{"formula": "4H-silicon carbide", "case": "antisite C on the Si sublattice adjacent to P at the Si position (C_Si–P_Si), 4H polytype, charge 0, spin 1/2, on the quasi-cubic site of Si and the quasi-cubic site of Si, about C1 symmetry, nucleus: Si with 4 C at 1.88 to 1.93 Å, 3.03 Å from the atom with the most spin", "xc": "PBEsol on HSE06 geometries", "remark": "this charge is never the stable one; the isotropic part lacks core polarization", "Si-29 contact hyperfine constant [MHz]": -26.2, "²⁹Si anisotropic hyperfine parameter b (with A∥ = a + 2b) [MHz]": -1.44}
{"formula": "MoC (molybdenum monocarbide)", "sg": "P-6m2", "case": "vacancy-assisted Mg migration, on Mo's site, paired with a vacancy of Mo, rich limits set by the pure elements or spontaneous vacancies, ignoring other compounds", "xc": "RPBE on r²SCAN geometries", "remark": "the same calculation in r2SCAN missed its lab check; diffusion in real samples may be far faster", "activation energy for diffusion including vacancy formation in the molybdenum-rich limit [eV]": 7.94, "activation energy for diffusion including vacancy formation in the carbon-rich limit [eV]": 7.57}
{"formula": "GaP (gallium(III) phosphide)", "case": "Ga self-interstitial (Ga_i), net spin 1 μB at charge +2 and 0 μB at charge +1, in a metastable form at charge +1", "xc": "HSE06", "(2+/+) defect level above the top of the valence band [eV]": 0.63, "(2+/+) defect level below the bottom of the conduction band [eV]": 1.63}
{"formula": "amorphous indium zinc oxide with an atomic In:Zn ratio of 1:2", "case": "O atom (bonded to 2 In and 3 Zn at 2.08 to 2.29 Å), defect-free, quenched sample 7", "xc": "LAK on r²SCAN geometries", "remark": "such values missed their lab check; a learned potential made the glass", "¹⁷O QCC (C_Q) [MHz]": -2.51}
{"formula": "aqueous cleavage of the Ge-O bond of Ge(GeH3)3-OH (a cluster model of germanium) by F⁻", "case": "3 further explicit waters, etchant at 1 mol/L, associative path", "xc": "ωB97M-V/SMD//B3LYP-D4", "remark": "this method missed its lab check; the change with temperature is unreliable; rough, as its top isn't a saddle", "lg(k/s⁻¹) per bond from Eyring theory at 80 °C and c(etchant) = 1 mol/L": -0.1}
{"formula": "a-InGaZnO4 terminated by OH at an areal density of 6.9 nm⁻²", "case": "band of the C-C stretch of CH3 bonded to C (mixed with the rock of CH3 bonded to C; the 2nd highest in wavenumber of 3 such; one mode per cell) at the reacting site before the step O-H* + O-SiH2(NHtBu)* → (O)2SiH2* + tBuNH2 (earlier: SiH2(NHtBu)2 binds at O-H and loses NHtBu as tBuNH2), 1.2 nm² cell", "xc": "PBEsol", "remark": "not checked against measurements; one small patch, and a learned potential made the glass; rough, from few k-points", "infrared intensity per cell, sum of the two in-plane polarizations [km/mol]": 55}
{"formula": "dissociation of adsorbed SiH3Cl into SiH3* and Cl* on Si-terminated MoSi2(112) (tetragonal phase) bearing 1.8 C6H6 per nm²", "case": "1.65 nm² cell", "xc": "RPBE//rev-vdW-DF2", "remark": "an adsorbed state may be short-lived", "transition-state energy relative to the separately adsorbed products [eV]": 1.57}
{"formula": "amorphous TiSi2O6", "case": "one H2O molecule, at one cell's lowest site, centred 2.09 Å from the nearest atom of the undisturbed glass, closest contact H to O 1.61 Å, at rest", "xc": "r²SCAN+rVV10", "remark": "a learned potential made the glass; bonds of the glass change", "highest harmonic normal-mode frequency of the gas species with the glass network fixed [1/cm]": 3500, "2nd highest harmonic normal-mode frequency of the gas species with the glass network fixed [1/cm]": 3040, "harmonic vibrational frequency of the guest's 3rd highest mode with the glass atoms frozen [1/cm]": 1640, "4th largest harmonic wavenumber of the guest species with the host immobilized [1/cm]": 860, "5th largest harmonic wavenumber of the guest species with the host immobilized [1/cm]": 730, "6th largest harmonic wavenumber of the guest species with the host immobilized [1/cm]": 580}
{"formula": "Al(CH3)3 adsorbate on Al/Cu-terminated η2-CuAl(001) slab (axes b < c < a)", "xc": "r²SCAN+rVV10//rev-vdW-DF2", "remark": "the same calculation in rev-vdW-DF2 missed its lab check", "E_ad (negative = bound) [eV]": -1.51, "ΔE_f (vs. Al(s), CH4(g), H2(g)) [eV]": 0.66}
{"formula": "bixbyite indium(III) oxide", "case": "Ga at the In position adjacent to Ga at the In position (Ga_In–Ga_In), charge +1, spin 1/2, on the In site with 6 O at a mean 2.18 Å and the In site with 6 O at a mean 2.19 Å, about C1 symmetry, nucleus: In with 6 O at 2.13 to 2.27 Å, 4.78 Å from the atom with the most spin", "xc": "HSE06", "remark": "the sign means little, as η is near 1", "quadrupolar coupling constant C_Q of ¹¹⁵In [MHz]": 101, "quadrupolar asymmetry parameter η_Q": 0.93}
{"formula": "GaN (gallium(III) nitride)", "case": "Mg at the Ga position adjacent to a N vacancy (Mg_Ga–V_N), net spin 0 μB at charge +2 and 1 μB at charge +1", "xc": "HISS", "remark": "one charge is never the lowest (negative U); such values missed their lab check", "photon energy of vertical emission on electron capture at charge +2, if radiative [eV]": 1.74, "optical ionization energy (vertical) for electron detrapping from charge +1 [eV]": 3.74, "E_em^vert (h⁺ capture, initial q = +1) [eV]": 0.31, "E_opt (vertical), hole photoionization to the valence band from charge +2 [eV]": 2.31}
{"formula": "reaction Ir(MeCp)(cod)* → Ir(cyclo[CCH2CH2CHCHCH2CH2CH])(MeCp)* + H* on Ir(111) precovered with 3.7 N per nm²", "case": "1.61 nm² cell, cod: 1,5-cyclooctadiene", "xc": "rev-vdW-DF2", "remark": "this method missed its lab check on clean surfaces' barriers; an adsorbate's ring lies on the surface, and has nearly left its metal", "transition-state energy relative to the separately adsorbed products [eV]": 2.53}
{"formula": "AlN (aluminum nitride)", "case": "C at the N position adjacent to Zn at the Al position (C_N–Zn_Al), charge -1, spin 1/2, about C3v symmetry, nucleus: Al with 3 N at 1.89 to 1.92 Å and 1 C at 1.91 Å, 1.91 Å from the atom with the most spin, mean of 3 alike", "xc": "PBEsol on HSE06 geometries", "remark": "the isotropic part lacks core polarization", "isotropic ²⁷Al HFCC [MHz]": -20.8, "²⁷Al anisotropic hyperfine constant b (A∥ = a + 2b) [MHz]": 1.60}
{"formula": "Ge(111) with a full monolayer of H, one bound to each top Ge atom", "case": "Cl atom (in ClMoO2; bonded to Mo) of the adsorbed product of the step Ge-H* + MoO2Cl2 → Ge-MoO2Cl* + HCl, coverage 0.80 per nm²", "xc": "HSE06 ΔSCF on r²SCAN+rVV10 geometries", "remark": "its lab check passed, but had no case like this; the product may have lower forms; less sure, as electrons probably drifted into a level that the hole pulls down", "Cl 2p3/2 BE (vs. E_vac of the adsorbate-free surface, one-point calibration to experiment) [eV]": 204.07}
{"formula": "α-cristobalite SiO2(101) slab terminated by 2.4 Me3SiO and 2.4 OH groups per nm² of surface", "case": "O atom (in a molecule with no bond to the surface; bonded to H and C; donating an H bond to O) of intact adsorbed CF3COOH, coverage 0.61 per nm²", "xc": "r²SCAN ΔSCF on r²SCAN+rVV10 geometries", "remark": "not checked against measurements; one of several forms of this termination; at best metastable, as a reacted form is lower", "XPS chemical shift of O 1s vs. O bonded to H and C in the free CF3COOH molecule [eV]": -2.09, "initial-state contribution to the O 1s core-level shift relative to O bonded to H and C in gaseous CF3COOH [eV]": -0.78, "final-state (screening) part of the O 1s shift relative to O bonded to H and C in gaseous CF3COOH [eV]": -1.31}
{"formula": "amorphous InGaZnO_x (In/Ga/Zn molar ratio 1/1/4)", "case": "O atom (bonded to 1 Ga and 2 Zn; 2.98 Å from the defect) at an O vacancy (charge 0; the missing O was bonded to 1 In and 2 Zn; nearest metals Zn at 1.6 Å, Zn at 1.7 Å, In at 1.8 Å, Zn at 2.8 Å and In at 3.0 Å)", "xc": "LAK on r²SCAN geometries", "remark": "such values missed their lab check; a learned potential made the glass", "¹⁷O QCC (C_Q) [MHz]": 4.08}
{"formula": "clean TiN(100) surface after addition of 16.8 O/nm²", "case": "recoil ejection of O from the surface, kick along the outward normal to the O atom, which has 2 O-Ti bonds to the surface and lies 3.24 Å below the highest atom, 0.71 nm² cell at 0 K", "xc": "r²SCAN molecular dynamics", "remark": "not checked against measurements", "outward kinetic energy of escaped oxygen (estimated, 10.56 eV recoil) [eV]": 0.47, "outward kinetic energy of escaped oxygen (estimated, 12.41 eV recoil) [eV]": 2.57}
{"formula": "the gas-phase abstraction Sb(N(CH3)2)3 + NH2 → Sb(CH3NCH2)(N(CH3)2)2 + NH3", "xc": "PW6B95-D3(BJ)//ωB97X-D3(BJ)", "heat of reaction ΔH at 298 K [kJ mol⁻¹]": -75.7}
{"formula": "TiN/Al0.67Sc0.33N/TiN stack in short circuit ((0001)-oriented wurtzite film, Ti-terminated (111) electrodes)", "case": "8 cation planes thick, ordered alloy with zigzag chains of the rarer cation, rock-salt TiN strained to fit the film, abrupt single-domain model, with Al in place of all the outermost cations at its top interface, polarized toward the top interface", "xc": "PBEsol on r²SCAN+rVV10 geometries", "remark": "not checked against measurements; the electrode is strained by up to 5.6%", "Δ(E_CBM − E_F) at the top interface relative to the stoichiometric termination [eV]": -0.12}
{"formula": "gaseous IrCp(CO)(thf)", "case": "name: carbonyl(cyclopentadienyl)(tetrahydrofuran)iridium", "xc": "G0W0@ωB97X-D3(BJ)//ωB97X-D3(BJ)", "remark": "not checked against measurements", "binding energy of occupied level 25, counted from the highest, with levels of like energy grouped [eV]": 25.5, "binding energy of occupied level 26, counted from the highest, with levels of like energy grouped [eV]": 26.8, "binding energy of occupied level 27, counted from the highest, with levels of like energy grouped [eV]": 32.5, "binding energy of occupied level 28, counted from the highest, with levels of like energy grouped [eV]": 32.8}
{"formula": "intermediate formed during Ge–O scission of Ge(OGeH3)(OH)2-OGeH3 (GeO2 model cluster) by OH⁻ in water", "case": "3 further explicit waters, etchant at 1 mol/L, associative path; at this point: adduct", "xc": "B3LYP-D4/C-PCM", "length of the Ge–O bond to the leaving group [Å]": 1.826}
{"formula": "initially clean Al(111) with 14.5 O atoms added per nm²", "case": "recoil ejection of O from the surface, kick along the outward normal to the O atom, which has 3 O-Al bonds to the surface and is outermost, 0.83 nm² cell at 0 K, one trajectory after a recoil of 11.43 eV", "xc": "r²SCAN molecular dynamics", "magnetisation integrated within the O's atomic spheres at t = 4.69 fs [Bohr magnetons]": 0.00, "magnetisation integrated within the O's atomic spheres at t = 10.04 fs [Bohr magnetons]": 0.00, "magnetisation integrated within the O's atomic spheres at t = 15.58 fs [Bohr magnetons]": 0.58, "magnetisation integrated within the O's atomic spheres at t = 24.03 fs [Bohr magnetons]": 1.02, "magnetisation integrated within the O's atomic spheres at t = 34.04 fs [Bohr magnetons]": 1.18, "magnetisation integrated within the O's atomic spheres at t = 43.59 fs [Bohr magnetons]": 1.28}
{"formula": "exchange reaction HfH2I2(g) + AlH3(g) → HfH3I(g) + AlH2I(g)", "xc": "collision-limit rate theory on ωB97M-V//ωB97X-D3(BJ)", "remark": "not checked against measurements; no saddle was found, and the real rate may be far lower; the pair may be trapped as a complex", "upper limit to log₁₀ k at 100 °C (high-pressure limit, k in cm³ molecule⁻¹ s⁻¹)": -15.6, "upper limit to log₁₀ k at 200 °C (high-pressure limit, k in cm³ molecule⁻¹ s⁻¹)": -14.1, "upper limit to log₁₀ k at 300 °C (high-pressure limit, k in cm³ molecule⁻¹ s⁻¹)": -13.1, "upper limit to log₁₀ k at 400 °C (high-pressure limit, k in cm³ molecule⁻¹ s⁻¹)": -12.4}
{"formula": "amorphous indium gallium oxide with an atomic In:Ga ratio of 3:1", "case": "Ga atom (bonded to 5 O at 1.86 to 1.98 Å), defect-free, quenched sample 6", "xc": "r²SCAN with semicore states", "remark": "such values missed their lab check; a learned potential made the glass; the sign means little, as η is near 1", "⁷¹Ga C_Q [MHz]": -10.2}
{"formula": "Ti3SiC2 (titanium silicocarbide)", "sg": "P63/mmc", "case": "Re at an interstitial site (Re_i)", "xc": "RPBE on r²SCAN geometries", "remark": "not checked against measurements", "solution energy of Re relative to bulk Re [eV]": 1.72}
{"formula": "amorphous indium gallium oxide with an atomic In:Ga ratio of 1:2", "case": "Ga atom (bonded to 5 O; 3.91 Å from the defect) at an O vacancy (charge 0; the missing O was bonded to 1 In and 2 Ga; nearest metals In at 1.6 Å, Ga at 1.7 Å, Ga at 2.4 Å, Ga at 3.2 Å and Ga at 3.7 Å)", "xc": "HSE06 on r²SCAN geometries", "remark": "such values missed their lab check; a learned potential made the glass", "⁷¹Ga C_Q [MHz]": 17.5}
{"formula": "Zr (zirconium)", "sg": "P63/mmc", "case": "vacancy-trapped fluorine, F next to 5 Zr", "xc": "RPBE on rescaled r²SCAN geometries", "remark": "not checked against measurements", "interstitial F–vacancy binding energy without zero-point correction (positive = attractive) [eV]": 0.60, "F–vacancy binding energy (relative to interstitial F, positive for attraction, with r2SCAN ZPE correction) [eV]": 0.60}
{"formula": "RhSi", "sg": "Pnma", "case": "free-standing 1.91 nm thick (001) film, 24 atomic layers, both faces Si-terminated and cut 0.93 Å above the next Rh layer, 300 K, current along [010]", "xc": "PBEsol + non-self-consistent spin-orbit coupling on rescaled r²SCAN geometries", "remark": "not checked against measurements", "ballistic conductance per unit width at E − E_F = -0.2 eV [G₀/nm]": 8.69, "ballistic conductance per unit width at E − E_F = -0.1 eV [G₀/nm]": 7.17, "ballistic conductance per unit width at E − E_F = +0.1 eV [G₀/nm]": 12.5, "ballistic conductance per unit width at E − E_F = +0.2 eV [G₀/nm]": 14.6}
{"formula": "tellurobismuthite (bismuth(III) telluride)", "case": "Pd at the Bi position (Pd_Bi)", "xc": "r²SCAN+rVV10", "Bader charge of the Pd atom in charge state 0 [e]": 0.01, "Bader charge of the Pd atom in charge state -3 [e]": -0.29}
{"formula": "amorphous indium zinc oxide with an atomic In:Zn ratio of 2:1", "case": "In atom (bonded to 6 O at 2.12 to 2.25 Å), defect-free, quenched sample 8", "xc": "LAK on r²SCAN geometries", "remark": "such values missed their lab check, which had only other elements; a learned potential made the glass", "¹¹⁵In quadrupolar coupling constant C_Q [MHz]": 118}
{"formula": "Cl-covered Au(111) at a coverage of 4.6 Cl atoms/nm², starting from the clean surface", "case": "reaction 1/2 Cl2(g) → Cl(surface), 0.87 nm² cell", "xc": "RPBE//r²SCAN+rVV10", "remark": "r2SCAN+rVV10 missed its lab check", "average reaction energy from zero to this coverage [eV]": -0.51, "coverage-averaged reaction energy, 3.4 nm⁻² → this coverage [eV]": -0.48}
{"formula": "Dy2O3 (dysprosia)", "sg": "Ia-3", "case": "Au at an interstitial site (Au_i)", "xc": "HSE06", "remark": "a lower state may be missing; spin-orbit coupling matters here, and is left out; the carriers may be the host's own; less sure for a partly filled d or f shell; the host's gap may be too narrow; this method missed its lab check", "(3+/+) defect level above the top of the valence band [eV]": 1.16, "(3+/+) defect level below the bottom of the conduction band [eV]": 4.30, "(+/-) defect level above the top of the valence band [eV]": 3.39, "(+/-) defect level below the bottom of the conduction band [eV]": 2.08}